DFT results

1. PbSi5C3Ge3 (#8): r2SCAN mean bond length between the Pb site and its 4 nearest neighbours 2.777 Å
2. PbSeO4 (#15): PBEsol mean bond length between the Pb site and its 4 nearest neighbours 2.652 Å
3. Pb6SSe5 (#8): PBE mean bond length between the Pb site and its 4 nearest neighbours 3.004 Å
4. Pb2SiGe3 (Cm): PBEsol mean bond length between the Pb site and its 4 nearest neighbours 2.695 Å
5. PbHgZn2Te4 (#8): PBE mean bond length between the Pb site and its 4 nearest neighbours 3.216 Å
6. PbSi5N8 (Pm): PBE mean bond length between the Pb site and its 4 nearest neighbours 2.096 Å
7. PbSiO4 (#4): PBE mean bond length between the Pb site and its 4 nearest neighbours 2.148 Å
8. PbSi3C4 (#8): PBEsol mean bond length between the Pb site and its 4 nearest neighbours 2.166 Å